Simulation summary

[r²SCAN+rVV10] film of WSi2(101) on rhombohedral MoS2(0001): shortest distance across = 2.74 Å, interface dipole = 0.00331 eV
[r²SCAN+rVV10 with HSE06 band edges] R-3m Ca2PI(0001) on Fm-3m Cs2SnCl6(110), fit 2: valence offset (film less substrate) = 2.73 eV, conduction offset (film less substrate) = 1.13 eV
[r²SCAN+rVV10 with HSE06 band edges] LuPO4(100)/Ge(111) heterointerface: valence offset (film less substrate) = -4.59 eV, conduction offset (film less substrate) = 3.03 eV
[r²SCAN+rVV10] vertical MoTeS/PbI2 heterostructure of monolayers: binding energy = 12.1 meV/Å², spacing = 3.52 Å, interface dipole = 0.114 eV
[r²SCAN+rVV10] film of Nb3B2(100) on Pd13Te3(100): work of separation = 4.62 J/m², shortest distance across = 2.18 Å, contact potential = -0.745 eV
[a dielectric-dependent hybrid+SOC] junction between PbSn0.25Hf0.75O3 and Y0.5La0.5ScO3, strained to LaScO3 (001): hole barrier from the first layer into the second = 0.632 eV, calculated first layer's gap = 3.54 eV, calculated second layer's gap = 6.18 eV
[r2SCAN] rhombohedral Ca2MgNi16 (space group R3m, rhombohedral): bulk modulus = 146 GPa
[r²SCAN+rVV10 with HSE06 band edges] Fd-3m Si(111) on Fd-3m C(111): valence offset (film less substrate) = 0.936 eV, conduction offset (film less substrate) = -3.25 eV; vs experimental value: C on Si: Schottky barrier for holes 0.45 eV (298 K, mechanically exfoliated graphene contact, p-type Si, approximate), Schottky barrier for electrons 0.55 eV (lightly doped n-type, diode saturation current)
[r²SCAN+rVV10 with HSE06 band edges] P-3m1 La2O3(0001) on P-3m1 La2O2S(0001): valence offset (film less substrate) = -0.707 eV, conduction offset (film less substrate) = 0.484 eV
[r²SCAN+rVV10] TiN(001) coating on Mo2N(001): spacing = 2.40 Å
[HSE06+SOC] In0.25Al0.25Ga0.5As/AlAs on GaAs(001): electron barrier from the first layer into the second = 0.0553 eV, hole barrier from the first layer into the second = 0.534 eV, calculated first layer's gap = 1.38 eV, calculated second layer's gap = 1.97 eV
[r²SCAN+rVV10] Fm-3m GeTe(100) on Fm-3m AgCl(100): work of separation = 0.523 J/m², shortest distance across = 2.77 Å, interface dipole = -0.730 eV
[r²SCAN+rVV10] film of Cu2SnTe3(010) on Mo2C(101): work of separation = 2.24 J/m², shortest distance across = 2.02 Å, contact potential = 0.333 eV
[r²SCAN+rVV10 with HSE06 band edges] Ni3N(0001)/In6S7(001) stack (remark: this method failed a lab check: a barrier's change between two metals on one substrate): electron barrier = -0.0961 eV, hole barrier = 0.801 eV
[r²SCAN+rVV10] F-43m InAs(110) on Fm-3m Xe(110): work of separation = 0.210 J/m², shortest distance across = 3.66 Å, interface dipole = 0.481 eV
[r2SCAN] orthorhombic GeRhZr (space group Pnma, orthorhombic): volume = 16.7 Å³/atom
[r²SCAN+rVV10] film of Sr2PdO3(001) on InP(110): work of separation = 0.704 J/m², shortest distance across = 2.21 Å, interface dipole = -2.40 eV
[r²SCAN+rVV10 with HSE06 band edges] AgCl(111)/CaF2(111) heterointerface: valence offset (film less substrate) = 3.22 eV, conduction offset (film less substrate) = -3.92 eV
[r²SCAN+rVV10] film of RbSmS2(10-11) on CuInS2(110): work of separation = 0.490 J/m², shortest distance across = 2.46 Å, interface dipole = -1.55 eV
[r²SCAN+rVV10 with HSE06 band edges] BiS2(10-1)/In4Se3(010) heterointerface: valence offset (film less substrate) = -0.923 eV, conduction offset (film less substrate) = -0.120 eV
[r2SCAN] PtTc gate electrode on amorphous HfO2 (remark: a learned potential made the glass): work function of the parted electrode = 4.76 eV, unrelaxed work of separation = 2.21 J/m²
[r²SCAN+rVV10] film of Ta(100) on KCl(100): shortest distance across = 2.92 Å, interface dipole = 2.26 eV
[r²SCAN+rVV10 with HSE06 band edges] Bi4Ge3O12(110)/AlSb(110) heterointerface: valence offset (film less substrate) = -2.35 eV, conduction offset (film less substrate) = 0.682 eV
[G0W0 from r²SCAN, with the vacuum from r²SCAN] rhombohedral magnesium orthotellurate (Mg3TeO6) (space group R-3, rhombohedral), (11-20)-oriented surface: ionisation energy by G0W0 = 7.87 eV, electron affinity by G0W0 = 1.52 eV
[r2SCAN] triclinic Ba3Ga4O9 (space group P-1, triclinic): net magnetic moment = 0.00 μB/atom
[r²SCAN+rVV10 with HSE06 band edges] CaO(100)/WSe2(0001) heterointerface: valence offset (film less substrate) = -0.253 eV, conduction offset (film less substrate) = 3.64 eV
[r²SCAN+rVV10] R-3m Sb(0001) on R-3m RbLaS2(0001): shortest distance across = 3.88 Å, interface dipole = 1.75 eV
[r²SCAN+rVV10] Ag(001) coating on InTaO4(010) (remark: this method failed a lab check: a work of adhesion's change between two substrates): work of separation = 1.05 J/m², work of adhesion (at most twice the metal's surface energy) = 1.05 J/m², contact angle = 101 degrees
[r²SCAN+rVV10] film of SrO(100) on Cr2O3(01-12): work of separation = 2.50 J/m², shortest distance across = 2.07 Å, interface dipole = -2.91 eV
[r²SCAN+rVV10 with HSE06 band edges] Fm-3m NbN(100) on R-3m RbSmSe2(10-14) (remark: this method failed a lab check: a barrier's change between two metals on one substrate; 4f levels left out): electron barrier = 0.519 eV, hole barrier = 1.99 eV
[r²SCAN+rVV10] film of SiC(111)A [F-43m] on AlN(0001)B, coincidence cell 2: work of separation = 7.08 J/m², shortest distance across = 1.82 Å, interface dipole = 1.59 eV
[r²SCAN+rVV10] Au(111) coating on WO3(−101): spacing = 2.28 Å